compound; space group; case; method; remark; result
β-Si3N4(0001) with 6.0 NH2/nm² and 6.0 NH/nm², then 2.7 HCl/nm² added; -; one impact of a neutral 25 eV Ar atom, incident along the normal, aimed at a point 0.1 Å from the highest Si atom, on a line that passes 1.66 Å from H 4.3 Å above the top and 1.73 Å from N 3.3 Å above the top, slab at 0 K; r2SCAN molecular dynamics; "the total energy wasn't well conserved; one trajectory, not a mean"; "highest single-atom silicon recoil energy in the target 1.45 eV; highest single-atom nitrogen recoil energy in the target 5.32 eV; highest single-atom hydrogen recoil energy in the target 1.22 eV; highest single-atom chlorine recoil energy in the target 1.76 eV"
amorphous phase of In-Ga-Zn-O with 10:1:1 cation stoichiometry; -; "In atom (bonded to 5 O; 3.77 Å from the defect) at interstitial H (charge +1; as a hydroxyl; nearest metals In at 2.6 Å, Ga at 2.7 Å, In at 2.7 Å, In at 3.3 Å and In at 3.4 Å)"; r2SCAN; "not checked against measurements; a learned potential made the glass; includes a lasting rearrangement of the glass; without the cell's charged background, about 0.2 eV higher per unit of positive charge; with the core hole its sign may differ"; "ΔE_B(In 1s, initial state) with respect to the pristine-film In average -0.14 eV; initial-state In 1s core-level shift (CLS) from the same atom's binding energy in the pristine structure -0.06 eV"
reaction Rh(MeCp)(chd)* + O* → Rh(cyclo[C(CH2)CHCHCHCH])(chd)* + OH* on Rh(211) precovered with 7.9 O per nm²; -; 1.78 nm² cell, chd: 1,3-cyclohexadiene; harmonic transition-state theory on rev-vdW-DF2; "this method missed its lab check on clean surfaces' barriers; the layer rearranges into a higher form than its reference, and a lower one may exist; an adsorbate's ring lies on the surface, and has nearly left its metal; may be too fast, as any rise to the separated fragments isn't counted"; "log10 of the forward rate constant in s⁻¹ at 200 °C, per site at unit coverages 5.2; log10 of the forward rate constant in s⁻¹ at 300 °C, per site at unit coverages 6.5; log10 of the forward rate constant in s⁻¹ at 400 °C, per site at unit coverages 7.5"
amorphous In2O3; -; "In atom (bonded to 6 O; 2.26 Å from the defect) at an O vacancy (charge +2; the missing O was bonded to 3 In; nearest metals In at 2.2 Å, In at 2.3 Å, In at 2.4 Å, In at 3.1 Å and In at 3.2 Å)"; LAK on r2SCAN geometries; "such values missed their lab check, which had only other elements; a learned potential made the glass"; ¹¹⁵In quadrupolar coupling constant C_Q 189 MHz
hydroxylated monoclinic HfO2(-111) with 2.3 terminal and 2.3 bridging OH/nm²; -; "reaction O-Ta(NMe2)4* + H2O → O-Ta(NMe2)3(OH)* + HNMe2 (co-reactant's ligand exchange; following O-H* + Ta(NMe2)5 → O-Ta(NMe2)4* + HNMe2; the grafted Ta is bonded to one O and one OH of the surface), 1.31 nm² cell"; HSE06-D3(BJ)//r2SCAN+rVV10; "not checked against measurements; includes a rearrangement after desorption"; desorption energy of the gas-phase product -0.89 eV
magnesia; -; Rh-on-Mg substitution (Rh_{Mg}), net spin 0 μB at charge +1 and 1 μB at charge 0; r2SCAN; such values missed their lab check; "ΔE_rel at q = +1, initial geometry q = 0 1.46 eV; Huang-Rhys parameter for charge state +1, from the relaxed geometry of charge state 0 20; effective harmonic phonon energy of the q = +1 potential energy curve in the +1/0 configuration coordinate diagram 66 meV; ΔE_rel at q = 0, initial geometry q = +1 1.56 eV; Huang-Rhys parameter for charge state 0, from the relaxed geometry of charge state +1 22; effective harmonic phonon energy of the q = 0 potential energy curve in the +1/0 configuration coordinate diagram 65 meV"
gaseous CF3SF5; -; name: trifluoromethylsulfur pentafluoride; binary-encounter-Bethe (BEB) theory on G0W0 levels//ωB97X-D3(BJ); not checked against measurements; incident electron energy at maximum ionization cross section 121 eV
zircon-type ZrSiO4; -; F–La complex (F_{O}–La_{Zr}), charge -1, spin 1/2, about Cs symmetry, nucleus: Si with 4 O at 1.61 to 1.63 Å, 3.66 Å from the atom with the most spin, mean of 2 alike; r2SCAN on HSE06 geometries; "this charge is never the stable one; the isotropic part lacks core polarization"; "Si-29 contact hyperfine constant -1.26 MHz; b(²⁹Si) (A∥ = a + 2b) -0.69 MHz"
hydroxylated α-cristobalite SiO2(101) with 4.9 single silanols per nm²; -; "reaction O-Sb(OEt)2* + H → O-Sb(OEt)(OCHMe)* + H2 (hydrogen abstraction by a radical; following O-H* + Sb(OEt)3 → O-Sb(OEt)2* + EtOH; the grafted Sb is bonded to one O of the surface), 1.63 nm² cell"; r2SCAN+rVV10; not checked against measurements; "E_ads before reaction (negative = bound) -0.07 eV; E_rxn (separated products vs. separated reactants) -0.50 eV; pre-desorption reaction energy, from separated reactants to adsorbed products -0.56 eV; desorption energy of the gas-phase product 0.06 eV"
ferroelectric LN; -; Al interstitial (Al_{i}); HSE06; "a lower state may be missing; the host's gap is unsure; the guest may have taken a host atom's site; this method missed its lab check"; "(3+/2+) charge transition level below the CBM 0.72 eV; (2+/1+) charge transition level below the CBM 0.13 eV"
Pca21-phase ZrO2 doped with 3.12% La and 3.12% Sc (cation-site basis) and containing 1.56% compensating O vacancies (O-site basis); -; stress-free, one quasi-random Zr30LaScO63 cell, uniform polarization reversal through the tetragonal structure; r2SCAN+rVV10; -; "volume per cation at the transition state 34.26 Å3; calculated band gap (at the transition state) 4.02 eV"
hexagonal molybdenum phosphide; P-6m2; Cd-on-Mo substitution (Cd_{Mo}); PBEsol on r2SCAN geometries; not checked against measurements; solution energy of Cd relative to bulk Cd and bulk Mo 3.82 eV
rutile SnO2; P42/mnm; Al on Sn's site next to Ta on Sn's site, in its lowest form at each charge; HSE06; "the supercell may bias an open shell's anisotropy; not checked against measurements"; "Fermi level above E_V at which the stable charge state changes between +1 and 0, for a hydrostatic volume change of -1.5% 0.366 eV; Fermi level above E_V at which the stable charge state changes between +1 and 0, for a hydrostatic volume change of +1.5% 0.410 eV; (+1/0) charge transition level above the VBM at -2% biaxial strain in the (001) plane 0.363 eV; (+1/0) charge transition level above the VBM at +2% biaxial strain in the (001) plane 0.424 eV; CTL (+1/0) referenced to the valence band edge at -1% strain, uniaxial loading along [100] 0.388 eV; CTL (+1/0) referenced to the valence band edge at +1% strain, uniaxial loading along [100] 0.393 eV"
otherwise uncovered (110) surface of AlAs; -; "reaction AsH2C(CH3)3(g) + CH3* → AsHC(CH3)3* + CH4(g) (exchange with a surface group; the molecule's H atom bonds to the surface group's C atom, and the rest of the molecule stays on the surface) at a surface Al atom, a neighbouring As bears H, 1.36 nm² cell"; transition-state theory on RPBE//r2SCAN+rVV10; not checked against measurements; "log10(k/s⁻¹) from the adsorbed state at 400 °C 4.4; log10(k/s⁻¹) from the adsorbed state at 550 °C 5.9; log10(k/s⁻¹) from the adsorbed state at 700 °C 6.9"
AlAs:S (F-43m, N_S = 6.8×10²⁰ cm⁻³, 3.12% of As sites); -; periodic array of neutral dopants, at the undoped r2SCAN lattice, no spin-orbit coupling; r2SCAN; not checked against measurements; "Fermi velocity relative to that of the undoped band, corrected for supercell zone folding 0.98; unfolded spectral weight at the Fermi wave vector k_F 93 %; relative S weight in the band's Fermi-surface states 3.8 %; replaced-atom character of the undoped band at the Fermi surface 1.3 %"
O penetration into C49-TiSi2 through its Si-terminated (021) surface; -; axes a < c < b, the most weakly bound atom of an adsorbed layer of 4.9 O atoms/nm² (4 per cell), with the others left on the surface, from its most stable site on the surface to that up to 2.37 Å deep; BEEF-vdW + harmonic transition-state theory on rescaled rev-vdW-DF2 geometries and vibrations; "not checked against measurements; the real surface would probably be partly covered by its own adatoms"; "log₁₀(k/s⁻¹) at 200 °C -10.4; log₁₀(k/s⁻¹) at 300 °C -6.3; log₁₀(k/s⁻¹) at 400 °C -3.5"
gallium(III) nitride; -; As–Mn complex (As_{N}–Mn_{Ga}), charge +2, spin 1, about C3v symmetry; DD-PBE0 on HSE06 geometries; -; "sum of As atomic spin populations -0.12 electrons; sum of Ga atomic spin populations 0.08 electrons; sum of Mn atomic spin populations 2.28 electrons; sum of N atomic spin populations -0.24 electrons"
F-terminated amorphous Al2O3 (7.2 F nm⁻²); -; C atom (bonded to 2 O) of intact adsorbed CO2, coverage 0.90 per nm²; r2SCAN ΔSCF on r2SCAN+rVV10 geometries; "not checked against measurements; one small patch, and a learned potential made the glass; the surface is metastable, as it has a lower form; less sure, as electrons probably drifted into a level that the hole pulls down"; "carbon 1s core-electron binding energy shift (ΔCEBE) from C bonded to 2 O in gaseous CO2 0.83 eV; electronic relaxation part of the carbon 1s XPS shift, referenced to C attached to 2 O in CO2 vapour -1.36 eV"
Ga_As near the HfO2/GaAs(110) interface; -; 7.3 Å into the GaAs from interface 1, the upper (110) face of GaAs against HfO2, at a site bonded to 4 Ga; HSE06; "one site in one model; this method missed its lab check"; isotropic 69Ga hyperfine splitting constant of the atom bearing the most spin density, in the +1 charge state -79.1 MHz
amorphous phase of In-Ga-Zn-O with 2:1:1 cation stoichiometry; -; "Zn atom (bonded to 4 O; 2.53 Å from the defect) at interstitial H (charge +1; as a hydroxyl; nearest metals Zn at 2.5 Å, In at 2.6 Å, Zn at 2.7 Å, Ga at 2.9 Å and Zn at 2.9 Å)"; r2SCAN; "such values missed their lab check; a learned potential made the glass; includes a lasting rearrangement of the glass"; "⁶⁷Zn quadrupolar coupling constant C_Q 22.2 MHz; quadrupolar asymmetry parameter η_Q 0.65"
gaseous Cr(CO)2; -; name: dicarbonylchromium; CCSD(T)//ωB97X-D3(BJ); a ground state's spin is unsure; electron affinity E(optimized neutral) − E(optimized anion) 0.77 eV
cubic diamond (carbon); -; Nb at a substitutional site (Nb_{C}), net spin 0 μB at charge +1 and 1 μB at charge 0; HSE06; -; "(1+/0) charge transition level above the VBM 2.49 eV; (1+/0) charge transition level below the CBM 2.81 eV"
substrate-free Hf0.5Zr0.5O2 film 6 cation layers thick, cut parallel to the (001) plane of the monoclinic P21/c crystal; -; Hf and Zr in alternate planes, 2×1 cell, bare, doped with 2 Ga for Hf and 1 O vacancy per 53 Å² cell, dopants in the second cation layer at the face with the lower vacuum level before doping; one-shot HSE06 on r2SCAN+rVV10 orbitals and geometries; "not checked against measurements; includes a lasting rearrangement of the host"; energy of solution per Ga ion, β-Ga2O3 taken up, monoclinic HfO2 given off 0.539 eV per Ga
Mg adatom on Cu(110); -; -; transition-state theory on RPBE with r2SCAN+rVV10's prefactor; the same calculation in r2SCAN+rVV10 missed its lab check on barriers; "hop frequency per pathway in the second easiest direction at 25 °C 4.2 s⁻¹; hop frequency per pathway in the second easiest direction at 100 °C 1200 s⁻¹; hop frequency per pathway in the second easiest direction at 250 °C 740000 s⁻¹; hop frequency per pathway in the second easiest direction at 400 °C 2.6e+07 s⁻¹"